First-principles data

Ta2NbGe6 (space group C222); rSCAN (remark: doubtful: it includes the strain energy of another functional's geometry); energy of mixing from TaGe2 and NbGe2 in the P6222 structure: -1.184 meV/atom